When holes in CdPd3O4 (Pm-3n, No. 223) is calculated with HSE06 + spin-orbit coupling, the maximum power factor divided by relaxation time at 300 K is 24 ×10¹⁰ W/(m K² s), the maximum power factor divided by relaxation time at 600 K is 61 ×10¹⁰ W/(m K² s) and the maximum power factor divided by relaxation time at 900 K is 88 ×10¹⁰ W/(m K² s).

We ran r2SCAN+rVV10 and r2SCAN on C4H7LiO2 (P21/c, No. 14) and found that its polaronic electron mass is 10 m₀.

We ran r2SCAN+rVV10 on CdGeAs2(101)/AgGaSe2(101), fit 2 and found that its interface dipole is -0.45 eV.

When NiCoTe2 (Ibam) is calculated with r2SCAN + spin-orbit coupling, the magnetic anisotropy energy density is 0.80 MJ/m³ and the MAE is 0.43 meV per magnetic atom.

When CoGaAl2 (Cmcm, No. 63) is calculated with DFT (r2SCAN), the lowest plasmon energy is 16.53 eV and the hyperbolic bandwidth is 0.00 eV.

We ran r2SCAN+U on GaCrIrO6 (P42nm, No. 102) and found that its principal component of the electric field gradient at the iridium site is -33.7 ×10²¹ V/m², its EFG asymmetry (Ir) is 0.76, its magnitude of CQ(Ir) is 665 MHz and its highest Ir NQR frequency is 363 MHz.

We ran r2SCAN+rVV10 with HSE06 band edges on PtAs2(110) with a RhSi(110) overlayer (remark: this method failed a lab check: a barrier's change between two metals on one substrate) and found that its Schottky barrier Φp is 0.40 eV.

We ran DFT (r2SCAN) on LaBi2O4I (P4/mmm) and found that its Fröhlich polaron coupling constant for holes is 3.18 and its stabilisation energy of the hole polaron is 126 meV.

When electrons in MgSiO3 (Pbca) is calculated with hybrid DFT (HSE06), the Seebeck coefficient (1e+18 cm⁻³ doping, 300 K) is -386 uV/K, the Seebeck coefficient (1e+19 cm⁻³ doping, 300 K) is -197 uV/K and the Seebeck coefficient (1e+20 cm⁻³ doping, 300 K) is -61 uV/K.

When IrO2(100)/Pd2Si(10-10) is calculated with r2SCAN+rVV10, the separation work is 2.59 J/m², the shortest interatomic distance across the interface is 1.66 Å and the contact potential difference Φ(film) − Φ(substrate) is 1.56 eV.

When the 193Ir nuclear gamma resonance (NGR) spectrum of MgIr2Al (P4/mmm, No. 123) is calculated with DFT (r2SCAN), the quadrupolar splitting for Ir is 0.10 mm/s, the principal component of the electric field gradient at the iridium site is 0.67 ×10²¹ V/m² and the EFG asymmetry (Ir) is 0.27.

We ran DFT (r2SCAN) on Rh2IrInB (P4/mmm) and found that its principal component of the electric field gradient at the rhodium site is -1.91 ×10²¹ V/m², its EFG asymmetry (Rh) is 0.04, its principal component of the electric field gradient at the iridium site is -23.2 ×10²¹ V/m², its EFG asymmetry (Ir) is 0.00, its magnitude of CQ(Ir) is 458 MHz and its highest Ir NQR frequency is 229 MHz.